Simulation summary

1. ZrNi6Ge6 (zirconium nickel germanide) (#191): MACE-MPA-0 (machine-learned potential) elastic constant C44 57.58 GPa, Poisson's ratio (Hill average) 0.298, longitudinal speed of sound in a polycrystal 5.442 km/s, transverse speed of sound in a polycrystal 2.919 km/s, elastic Debye temperature 405.1 K
2. Hf-Zr-In compound HfZr4In (#123): DFT (LDA) density of states within about 0.2 eV of the Fermi level 1.083 states/eV per atom
3. C5H5ClIN (P21/m), -0.75% uniaxial strain along [001]: r2SCAN+D3(BJ) hole mass (harmonic mean over directions) 3.375 m_e
4. V4TiC5 (vanadium titanium carbide) (#166), +2% (0001) biaxial strain: GFN1-xTB (tight binding) volume 9.0 Å³ per atom
5. Si2H8NO2P (#14): HISS theoretical band gap 4.86 eV
6. Ti4NiAg (P4/mmm), +2% biaxial strain in the (110) plane, other dimensions held: DFT-PBEsol theoretical band gap 0.00 eV
7. PtZrVTe6 (Cm): PBEsol+DMFT largest lasting moment of a d shell in the paramagnet 1.805 μB, largest instantaneous moment of a d shell 2.430 μB, mass enhancement of the quasiparticles 2.828
8. W-Co-Al compound W3Co2Al3 (#189): DFT-PBEsol bulk modulus 210 GPa
9. AsGaO3 (#99): TASK mean electron effective mass 0.35 electron masses
10. Cs6TaNbPo8 (#215): SCAN hole mass (harmonic mean over directions) 0.919 m_e
11. KCN5O2 (#9): SevenNet-0 (machine-learned potential) formation energy -0.21 eV per atom
12. LaMnAl4 (Pmma): DFT-PBEsol volume 18.3 Å³ per atom
13. SnIn2Se2Te2 (#119): DFT (r2SCAN) density 6.173 g/cm³, mean distance to the nearest neighbour 2.787 Å, lattice constant a 6.094 Å, lattice constant c 11.03 Å, mean distance from the In site to its 6 nearest neighbours 2.960 Å
14. CsRb2RhO4 (cesium rubidium rhodium oxide) (#119): DFT (r2SCAN) volume 20.7 Å³ per atom
15. Nb2MoReSe8 (niobium molybdenum rhenium selenide) (#156), -3% (0001) biaxial strain: rVV10 volume 21.1 Å³ per atom
16. Hf2Ta2Se7Te (#6): r2SCAN+D3(BJ) lattice constant a 6.309 Å, lattice constant b 3.640 Å, lattice constant c 12.67 Å, density 7.986 g/cm³, mean distance to the nearest neighbour 2.640 Å, β of the conventional cell 90.03 °